Calculated properties

Calculations on Sb substituting for Sn (site 1 of 2) in SnGe in P-4m2 (1 in 16) with LAK (remark: doubtful: it includes the strain energy of another functional's geometry) yield an energy of substitution of 0.17 eV.
Calculations on yttrium-site scandium (Sc(Y)) in LaY2In9 in P4/mmm, no. 123 (1 in every 4 substituted) with PET-OMat-S (machine-learned potential) yield an energy of substitution of 0.53 eV.
Calculations on tellurium-site silicon (Si(Te)) (3-fold site) in β-arsenic(III) telluride (1 in every 21 substituted) with SOGGA (remark: doubtful: it includes the strain energy of another functional's geometry) yield an energy of substitution of 1.41 eV.
With SevenNet-l3i5 (machine-learned potential), we obtain for cobalt-site aluminum (Al(Co)) in CoNiSi4 in Pmmn, no. 59 (1 in every 4 substituted) an energy of substitution of 2.82 eV.
Calculations on silicon-site iridium (Ir(Si)) in L12 trinickel silicide (1 in every 8 substituted) with optB88-vdW (remark: doubtful: it includes the strain energy of another functional's geometry) yield an energy of substitution of 2.42 eV.
With DFT-HSE06, we obtain for rhodium-site cobalt (Co(Rh)) in SrRhAuGa2 in Cmme, no. 67 (1 in every 6 substituted) an energy of substitution of 2.28 eV.
With DFT (LDA), we obtain for Zn substituting for Ga (site 2 of 3) in Y2Pt3PdGa4 in C222 (1 in 12) (remark: doubtful: it includes the strain energy of another functional's geometry) an energy of substitution of 0.38 eV.
With SevenNet-l3i5 (machine-learned potential), we obtain for platinum-site copper (Cu(Pt)) (14-fold site) in Pt3NiAl4 in P4/mmm, no. 123 (1 in every 12 substituted) (remark: doubtful: it relaxed to a cell whose proportions differ from the given one's by over 8%) an energy of substitution of 1.45 eV.
Calculations on palladium-site lithium (Li(Pd)) in Ag2PdSn in P-6m2, no. 187 (1 in every 9 substituted) with PET-OMat-S (machine-learned potential) yield an energy of substitution of -0.75 eV.
Calculations on sulfur-site iodine (I(S)) (site 4 of 10) in Hf2Zr2NbS10 in P3m1, no. 156 (1 in every 30 substituted) with rVV10 yield an energy of substitution of 0.62 eV.
Calculations on Pt substituting for Pd in YPdGe2 in C2/m (1 in 8) with DFT-PBEsol (remark: doubtful: the cells may differ in a second way, such as a distortion that only some of them made, so their differences needn't come from the stated change) yield an energy of substitution of -0.42 eV.
Calculations on rhodium-site iron (Fe(Rh)) in full-Heusler LiRhGa2 (1 in every 8 substituted) with PET-OMat-S (machine-learned potential) yield an energy of substitution of 1.47 eV.
With OFR2, we obtain for aluminum-site lead (Pb(Al)) in GaAl2BP4 in Amm2, no. 38 (1 in every 8 substituted) (remark: doubtful: it includes the strain energy of another functional's geometry) an energy of substitution of 2.74 eV.
Calculations on arsenic-site phosphorus (P(As)) in AgIn3As2S2 in P-4m2, no. 115 (1 in every 8 substituted) with r2SCAN+rVV10 yield an energy of substitution of -0.02 eV.
Calculations on aluminum-site mercury (Hg(Al)) (site 2 of 3) in Ti2Cu3Al3 in Pmmm, no. 47 (1 in every 12 substituted) with DFT-HSE06 (remark: doubtful: it includes the strain energy of another functional's geometry) yield an energy of substitution of 1.22 eV.
Calculations on gallium-site tin (Sn(Ga)) (6-fold site) in Ga2GeO5 in Pnnm, no. 58 (1 in every 8 substituted) with PBEsol+D3(BJ) (remark: doubtful: it includes the strain energy of another functional's geometry) yield an energy of substitution of 1.63 eV.